HSE06+rVV10 on r2SCAN+rVV10 geometries gives Zn adatom on a free-standing 1T-SnS$_{2}$ monolayer containing a single top-layer S vacancy (remark: the same calculation in r2SCAN+rVV10 missed its lab check; may not be converged) a saddle-point energy for permeation relative to the free atom of -0.38 eV and a transition-state energy of through-layer migration, adatom on the pristine layer as reference of 0.63 eV.

PBE0-D3(BJ) predicts that the gas-phase reaction GaCl2(NHEt) → GaCl2(NH2) + C2H4 (remark: not checked against measurements) has a ΔrH(298 K) of 82.1 kJ/mol and an entropy of reaction at 298 K and 1 bar of 154 J/(mol K).

HSE06 on r2SCAN geometries gives an In atom (bonded to 5 O at 2.06 to 2.53 Å) in a-InGaZnO (In:Ga:Zn = 1:1:4) (non-defective cell, melt-quench realization 4) (remark: such values missed their lab check, which had only other elements; a learned potential made the glass) a ¹¹⁵In nuclear quadrupole coupling constant (C_Q) of 220 MHz.

ωB97M-V//ωB97X-D3(BJ) predicts that gaseous WO2F (name: fluorodioxotungsten) (remark: not checked against measurements) has a first vertical ionization energy of 10.41 eV, an adiabatic ionization energy of 9.87 eV, a vertical electron affinity of 2.44 eV, an EA_adiab of 2.60 eV and a negative-ion vertical detachment energy of 2.73 eV.

RPBE//rev-vdW-DF2 gives CH$_{3}$OH* on Mo(111) (remark: the same calculation in rev-vdW-DF2 missed its lab check on binding energies) a ΔG$_{ads}$ (harmonic approximation, 200 °C, 10 Pa) of 0.77 eV, a ΔG$_{ads}$ (harmonic approximation, 300 °C, 10 Pa) of 1.00 eV and a ΔG$_{ads}$ (harmonic approximation, 400 °C, 10 Pa) of 1.23 eV.

HSE06 hybrid DFT predicts that Co$_{\mathrm{i}}$ migration in o-HfO$_{2}$ in Pca2$_{1}$ (path: the lowest for long-range travel along one line, charge +3) (remark: a change of spin could lower the barrier; the supercell may bias an open shell's anisotropy; not checked against measurements) has a minimum eigenvalue of ΔP$_{ij}$ = P$_{ij}$(saddle) − ⟨P$_{ij}$(ground state)⟩, averaged over orientations, P being the elastic dipole tensor (positive for expansion) of -11.5 eV, a middle eigenvalue of ΔP = P$_{saddle}$ − ⟨P$_{ground}$ state⟩, with ⟨ ⟩ the average over orientations (positive for lattice expansion) of -3.4 eV and a largest eigenvalue of ΔP$_{ij}$ = P$_{ij}$(saddle) − ⟨P$_{ij}$(ground state)⟩ averaged over orientations (positive for lattice expansion) of 13.2 eV.

ωB97M(2)//PBE0-D3(BJ) gives the gas-phase reaction Zn(acac)2(PMe3) → Zn(acac)2 + PMe3 (acac: acetylacetonato) (remark: not checked against measurements) a bond dissociation enthalpy (BDE) at 298 K of 39.3 kJ/mol.

HSE06-D3(BJ)//r2SCAN+rVV10 with a ωB97M-V cluster correction predicts that the reaction Si2H6(g) → Si2H5* + H* (dissociative adsorption) at the two atoms of one dimer (bare Ge and bare Ge) on otherwise Cl-terminated Ge(001)-(2×1) (2.56 nm² slab cell) (remark: r2SCAN+rVV10 missed its lab check on barriers) has an activation energy from the adsorbed state of 0.97 eV, a saddle-point energy relative to the separated reactants of -0.06 eV, an activation energy for the back reaction of 1.82 eV and an overall barrier height, largest energy difference between any state and a later, higher one of 0.97 eV.